- Mn5Fe2ZnC2 (No. 71): r2SCAN meta-GGA crystallographic density Dx 6.55 g/cm^3, E_hull (compound itself excluded from the hull) 98 meV atom⁻¹, E_coh per atom 4.20 eV atom⁻¹, DOS at EF 0.73 per eV per atom
- CoMnRhS4 (No. 74): r2SCAN meta-GGA average volume per atom 17.0 Å^3/atom
- La5Lu3Hf8O28 (No. 160): r²SCANh calculated minimum direct energy gap 3.38 eV, crystallographic density Dx 8.67 g/cm^3
- V6ReSi (No. 200): r2SCAN meta-GGA enthalpy of formation -0.36 eV atom⁻¹
- NaH2PO4 (No. 43): r2SCAN meta-GGA r2SCAN-calculated ε_inf 2.37
- K2SbF5 (No. 63): HSE06 hybrid DFT calculated energy band gap 6.08 eV
- Pt2GaI5Cl2 (No. 80): HSE06 hybrid DFT calculated energy band gap 1.69 eV
- BPO4 (No. 218): DD-RSH-CAM calculated energy by which the lowest direct gap exceeds the band gap with the DD-RSH-CAM functional 0.00 eV